Simulation summary

| crystal | symmetry | method | calculated bandgap [eV] |
|---|---|---|---|
| Mg3Au2In | P4/mmm | HSE03+SOC | 0.00 |